DFT-r2SCAN run on H_O in a-InSiO (In:Si = 14:1), mean over sites (remark: a learned potential made the glass; not checked against measurements; the RPA puts such levels lower in energy; some of its traps are shallow in r2SCAN, and may ionise in a larger cell; leaves out sites that trap nothing; at some sites another trap is over 1 eV lower) finished: transition level below conduction band (+1/-1) = -1.28 eV, transition level below conduction band (+1/-1, after any downhill hop at each charge) = -1.49 eV
DD-r2SCAN run on monoclinic ZnGaInO4 (P2/m), fluorine–lithium complex (F(i)–Li(Zn)), with its cations ordered, net spin 4 μB at charge +2 and 3 μB at charge +1 (remark: the same atoms are lower as another defect; from an extrapolated curve; such values missed their lab check) finished: relaxation energy (charge +2, from the geometry of charge +1) = 1.05 eV, Huang Rhys factor (charge +2, from the geometry of charge +1) = 37
r2SCAN+rVV10 on r2SCAN geometries run on rearranged form of bare monoclinic HfO2(001), then modified (added HCl: 5.7 per nm²), recoil ejection of HfCl from the surface, kick along the outward normal to the group HfCl as a whole, which has 5 Hf-O and 1 Hf-Cl bonds to the surface and whose Hf lies 2.21 Å below the highest atom, 1.06 nm² cell at 0 K (remark: not checked against measurements) finished: frozen-atom removal energy (to take neutral HfCl far away with every atom frozen) = 20.93 eV
r2SCAN+rVV10 run on polar orthorhombic (Pca21) Hf0.75Zr0.25O2 with Si on 3.12% of the cation sites, stress-free, one quasi-random Hf23Zr8SiO64 cell, lowest unconstrained path found for polarization reversal in 32 formula units (remark: not checked against measurements) finished: switching barrier = 20.9 meV per formula unit
rev-vdW-DF2 run on Sb in place of one Mo atom 2.5 Å below the Mo(111) surface finished: height of Sb above the clean surface's top atoms = -2.46 Å, displacement of Sb from the lattice site = 0.01 Å, distance from Sb to the nearest Mo = 2.66 Å, Bader charge of Sb = -0.23 e, largest displacement of a host atom = 0.19 Å
r2SCAN+rVV10 run on bare wz-ZnO(10-10) surface, reaction ZnEt* → Zn* + Et* (further dissociation; following ZnEt2 → ZnEt* + Et*; the grafted Zn is bonded to one O of the surface), 1.34 nm² cell finished: length of the new C-Zn bond in the product = 1.98 Å, length of the new Zn-O bond in the product = 1.86 Å
binary-encounter-Bethe (BEB) theory on Hartree-Fock orbitals with an ωB97M-V threshold run on gaseous ZnCl, name: zinc monochloride (remark: this method missed its lab check) finished: peak total electron-impact ionization cross section = 6.39 Å²
HSE06+D3(BJ) run on extra hydrogen atom in an interstitial position near the boundary between Al2O3 (amorphous) and MoS2 (monolayer), 2.4 Å into the amorphous Al2O3 from interface 1, bonded to 1 O at charge +1, bonded to 1 H at charge -1 (remark: one site in one model; one charge is only metastable; the defect moves or rebonds away from this site; its depth differs with its charge; this method missed its lab check) finished: transition level above valence band of monolayer MoS2 (+1/-1) = 2.81 eV, transition level below conduction band of monolayer MoS2 (+1/-1) = -0.69 eV, transition level above valence band of amorphous Al2O3 (+1/-1) = 3.45 eV, transition level below conduction band of amorphous Al2O3 (+1/-1) = 1.98 eV
binary-encounter-Bethe (BEB) theory on G0W0 levels//ωB97X-D3(BJ) run on gaseous GaHCl2, name: dichlorohydridogallium (remark: not checked against measurements) finished: electron energy at the peak of the ionization cross section = 71 eV
DFT-PBEsol run on clean (2 × 1) Si(001) surface, band of the As-H stretch of AsH2 bonded to Ge (the lower in wavenumber of 2 such; one mode per cell) at the reacting site after the step AsH3(g) → AsH2* + H* (at neighbouring atoms of two dimers in one row (bare Ge and bare Ge)), 2.4 nm² cell (remark: not checked against measurements; the product may have lower forms) finished: infrared intensity (per cell, field normal to the surface) = 6.1 km/mol
RPBE on r2SCAN geometries run on Mg on W's site in amorphous W50Si20N30, mean over sites (remark: not checked against measurements; a learned potential made the glass; only 2 sites gave a value; sites were chosen for an easy hop of the host's atom) finished: binding energy to a neighbouring W vacancy (positive if they attract) = 0.31 eV, activation energy of the vacancy hop relative to W's own (barrier difference less binding) = -1.79 eV
r2SCAN on HSE06 geometries run on AlN, lithium–gallium complex (Li(Al)–Ga(Al)), charge -1, spin 1/2, about Cs symmetry, nucleus: N with 2 Al at 1.88 Å, 1 Ga at 1.93 Å and 1 Li at 2.36 Å, with the most spin (remark: in a test radical the isotropic part was over 25% off the all-electron value) finished: isotropic ¹⁴N hyperfine coupling a = 44.2 MHz, axial ¹⁴N hyperfine coupling b (A∥ = a + 2b) = 32.9 MHz